formula; space group; case; method; remark; result
Hf₃S₆Se₄Ta₂; P3m1; -; PBE+D3(BJ); -; mean density of states in a window of roughly ±0.4 eV centred on EF 0.299 states/eV per atom
HfO₈TiV₂; Pm; -3% biaxial strain in the (001) plane; GGA-PBEsol; -; "mean density of states in a window of roughly ±0.4 eV centred on EF 0.221 states/eV per atom; spin polarization around the Fermi energy 80.90 %; largest single-site spin moment (m_max) 1.033 μ_B"
B₂CoFe; Cc; -; r2SCAN meta-GGA; -; "mean density of states in a window of roughly ±0.4 eV centred on EF 0.518 states/eV per atom; spin polarization around the Fermi energy -43.66 %; largest single-site spin moment (m_max) 1.684 μ_B"
Co₂Ge; Pnma; -; revPBE; -; "mean density of states in a window of roughly ±0.4 eV centred on EF 1.015 states/eV per atom; spin polarization around the Fermi energy -37.03 %; largest single-site spin moment (m_max) 0.883 μ_B"
Pt4GeSi; Pmc21; on the lattice of Ni4GeSi; GGA-PBEsol; -; mean density of states in a window of roughly ±0.4 eV centred on EF 0.286 states/eV per atom
CGe₇Si₈; Amm2; +1% uniaxial strain along [100]; DFT-LDA; -; mean density of states in a window of roughly ±0.4 eV centred on EF 0.071 states/eV per atom
IrO₈Ru₃; C2/m; +1.5% biaxial strain in the (001) plane, other dimensions held; revTPSS; -; mean density of states in a window of roughly ±0.4 eV centred on EF 0.522 states/eV per atom
ZrTiCr2Fe2; Amm2; -2% biaxial strain in the (010) plane; GGA-PBE; -; "mean density of states in a window of roughly ±0.4 eV centred on EF 1.094 states/eV per atom; spin polarization around the Fermi energy -1.16 %; largest single-site spin moment (m_max) 1.046 μ_B; E(ε) − E(0) 9.239 meV atom⁻¹; average of the two in-plane principal stresses (tension taken as positive) -5.313 GPa"
LiMn2Te4; Fd-3m; -; GGA-PBE; -; "mean density of states in a window of roughly ±0.4 eV centred on EF 0.503 states/eV per atom; spin polarization around the Fermi energy 43.91 %; largest single-site spin moment (m_max) 3.545 μ_B"
Hf₂O₈RuV; Cmm2; -; SCAN; doubtful: the average over energy may be far from the value at the Fermi level itself, and can even change the other way; "mean density of states in a window of roughly ±0.4 eV centred on EF 0.286 states/eV per atom; spin polarization around the Fermi energy -94.62 %"
Cd₅HgTe₆; C2/m; at 4 GPa; GGA-PBE; doubtful; mean density of states in a window of roughly ±0.4 eV centred on EF 0.298 states/eV per atom
VTaSe4; P-6m2; spins alternating (10-10) planes; GGA-PBE; doubtful; mean density of states in a window of roughly ±0.4 eV centred on EF 0.690 states/eV per atom
Mo₃RuSi₈; Cmmm; +1% uniaxial strain along [010]; r2SCAN meta-GGA; -; mean density of states in a window of roughly ±0.4 eV centred on EF 0.308 states/eV per atom
SSe₇Ta₂W₂; P3m1; -; rev-vdW-DF2; -; mean density of states in a window of roughly ±0.4 eV centred on EF 0.362 states/eV per atom
MoB2; P63/mmc; at 8 GPa; TPSS; -; mean density of states in a window of roughly ±0.4 eV centred on EF 0.274 states/eV per atom
Hf₃NbO₈; P-4m2; +1% biaxial strain in the (001) plane; GGA-PBE; doubtful: the average over energy may be far from the value at the Fermi level itself, and can even change the other way; mean density of states in a window of roughly ±0.4 eV centred on EF 0.257 states/eV per atom
W2V2Se3Te5; P3m1; spins alternating (0001) planes; GGA-PBEsol; -; "mean density of states in a window of roughly ±0.4 eV centred on EF 0.387 states/eV per atom; largest single-site spin moment (m_max) 0.759 μ_B"
Al₆N₅Sb; Cm; -; r2SCAN meta-GGA; -; mean density of states in a window of roughly ±0.4 eV centred on EF 0.095 states/eV per atom
MoO₆Re; P4/nmm; -4.5% biaxial strain in the (001) plane; vdW-DF-cx; -; mean density of states in a window of roughly ±0.4 eV centred on EF 0.177 states/eV per atom
MoNb; R-3m; -; rev-vdW-DF2; -; mean density of states in a window of roughly ±0.4 eV centred on EF 0.651 states/eV per atom
Pb3SnRu2O9; P4/mmm; +0.5% biaxial strain in the (110) plane; GGA-PBEsol; doubtful: the average over energy may be far from the value at the Fermi level itself, and can even change the other way; "mean density of states in a window of roughly ±0.4 eV centred on EF 0.387 states/eV per atom; spin polarization around the Fermi energy -15.82 %"
B₅P₆Sc; P-62m; -; r2SCAN meta-GGA; -; mean density of states in a window of roughly ±0.4 eV centred on EF 0.143 states/eV per atom
HfMoN₃Zr; P3m1; -; GGA-PBE; -; mean density of states in a window of roughly ±0.4 eV centred on EF 0.448 states/eV per atom
ordered MoSe₀.₇₅Te₁.₂₅; Pm; -; PBE+D3(BJ); -; mean density of states in a window of roughly ±0.4 eV centred on EF 0.344 states/eV per atom
ordered Ta₀.₁₂₅Nb₀.₈₇₅C; Fmm2; -; revTPSS; -; mean density of states in a window of roughly ±0.4 eV centred on EF 0.757 states/eV per atom
Cu₃S₂Se; P-6m2; -; rev-vdW-DF2; -; mean density of states in a window of roughly ±0.4 eV centred on EF 0.308 states/eV per atom
AuPd; R-3m; -; r2SCAN meta-GGA; doubtful; mean density of states in a window of roughly ±0.4 eV centred on EF 0.598 states/eV per atom
Mo₃O₅Se₄; Amm2; -; GGA-PBEsol; -; mean density of states in a window of roughly ±0.4 eV centred on EF 0.350 states/eV per atom
ordered TiSi₀.₅Ge₁.₅; Pc; -; r2SCAN meta-GGA; -; "mean density of states in a window of roughly ±0.4 eV centred on EF 0.333 states/eV per atom; relative energy vs. C2 ordering -3.942 meV atom⁻¹"
AlAs₃B₂; P-6m2; -; r2SCAN+D3(BJ); -; mean density of states in a window of roughly ±0.4 eV centred on EF 0.248 states/eV per atom
SbZn; Pbca; on the lattice of CdSb; DFT-LDA; -; mean density of states in a window of roughly ±0.4 eV centred on EF 0.095 states/eV per atom
CrMo₆N₈W; Pm; +2% biaxial strain in the (001) plane; DFT-LDA; -; "mean density of states in a window of roughly ±0.4 eV centred on EF 0.478 states/eV per atom; E(ε) − E(0) 17.41 meV atom⁻¹; average of the two in-plane principal stresses (tension taken as positive) 14.25 GPa"